First-principles data

We ran revPBE+D3 on ordered AlP0.25Sb0.75 (space group Pmm2) and found that its hole effective mass m_h* harmonically averaged over directions is 0.336 mₑ.
We ran GGA-PBE on ordered Sr0.5Ca0.5HfO3 (space group P4/mmm) (remark: doubtful) and found that its hole effective mass m_h* harmonically averaged over directions is 1.276 mₑ.
When Au2GeO2 (space group C2/c) is calculated with GGA-PBEsol, the hole effective mass m_h* harmonically averaged over directions is 0.338 mₑ.
When Li2TiO3 (space group C2/c) (on the lattice of Li2ZrO3) is calculated with GGA-PBE (remark: doubtful), the hole effective mass m_h* harmonically averaged over directions is 1.239 mₑ.
We ran rev-vdW-DF2 on ordered MoS0.25Se0.25Te1.5 (space group Pm) (uniaxially strained by -0.75% along [010]) and found that its hole effective mass m_h* harmonically averaged over directions is 2.439 mₑ, its E_strain is 0.595 meV/atom and its uniaxial stress (tension positive) is -1.007 GPa.
When TiGeSiO6 (space group P2) ((001) plane strained biaxially by -3%) is calculated with r²SCAN (remark: doubtful), the hole effective mass m_h* harmonically averaged over directions is 2.575 mₑ and the E_strain is 13.21 meV/atom.
We ran revPBE on Pb6S5Se (space group P-3m1) (+4.5% biaxial strain in the (0001) plane) (remark: doubtful: the gap is so narrow that the bands may be inverted) and found that its hole effective mass m_h* harmonically averaged over directions is 0.174 mₑ.
We ran GLLB-SC on a freestanding sheet of AlCl3 (+1% in-plane biaxial strain) (remark: doubtful) and found that its hole effective mass m_h* harmonically averaged over directions is 2.328 mₑ.
We ran WC on tetragonal BaO2 (uniaxially strained by +2% along [100]) and found that its hole effective mass m_h* harmonically averaged over directions is 2.873 mₑ, its E_strain is 1.911 meV/atom and its uniaxial stress (tension positive) is 2.014 GPa.
We ran WC on cubic BaTiO3 (space group Pm-3m) (applied [001]–[110] shear of +1.8%) and found that its hole effective mass m_h* harmonically averaged over directions is 1.101 mₑ, its E_strain is 1.625 meV/atom and its shear component of the stress tensor is 2.288 GPa.
We ran GGA-PBE on Cd2SeSO8 (space group Pm) (+2% biaxial strain in the (001) plane) (remark: doubtful) and found that its hole effective mass m_h* harmonically averaged over directions is 2.132 mₑ.
We ran rev-vdW-DF2 on GeF2 (space group P2_12_12_1) and found that its hole effective mass m_h* harmonically averaged over directions is 2.438 mₑ.
When MnNiC2O6 (space group R-3) is calculated with GGA-PBEsol (remark: doubtful), the hole effective mass m_h* harmonically averaged over directions is 3.371 mₑ.
When ordered In0.2Ga0.4Al0.4As (space group Cm) is calculated with LDA, the hole effective mass m_h* harmonically averaged over directions is 0.072 mₑ.
We ran GGA-PBEsol on Ga3AlB2N6 (space group Cm) (at 12 GPa) and found that its hole effective mass m_h* harmonically averaged over directions is 0.718 mₑ.
When ordered Ge0.125Si0.875C (space group P3m1) (uniaxially strained by -1.5% along [0001]) is calculated with GGA-PBE, the hole effective mass m_h* harmonically averaged over directions is 0.688 mₑ, the E_strain is 3.956 meV/atom and the uniaxial stress (tension positive) is -7.840 GPa.
When Se (space group P3_121) is calculated with GGA-PBEsol, the hole effective mass m_h* harmonically averaged over directions is 0.208 mₑ. When it is measured, the hole mass is 1.4 m_e (trigonal, density-of-states).
When ordered Sn0.5Si0.5O2 (space group P2_1/c) is calculated with GGA-PBE (remark: doubtful), the hole effective mass m_h* harmonically averaged over directions is 1.850 mₑ.
When ordered MoS1.5Se0.5 (space group P3m1) is calculated with PBE+D3(BJ), the hole effective mass m_h* harmonically averaged over directions is 0.785 mₑ.
When InGa3Al2N6 (space group Cm) is calculated with GGA-PBE, the hole effective mass m_h* harmonically averaged over directions is 0.601 mₑ.
We ran vdW-DF-cx on TaIrO4 (space group P2_1/c) (remark: doubtful: the gap is so narrow that the bands may be inverted) and found that its hole effective mass m_h* harmonically averaged over directions is 1.056 mₑ.
When Sr2HfTiO6 (space group Amm2) (+1.5% biaxial strain in the (001) plane, other dimensions held) is calculated with LDA (remark: doubtful), the hole effective mass m_h* harmonically averaged over directions is 1.519 mₑ.
We ran PW91 on InGa2N3 (space group P3m1) (+4.5% shear strain between [11-20] and [0001]) and found that its hole effective mass m_h* harmonically averaged over directions is 0.333 mₑ.
When Ca2MgZn3O6 (space group R3) is calculated with GGA-PBE (remark: doubtful), the hole effective mass m_h* harmonically averaged over directions is 0.901 mₑ.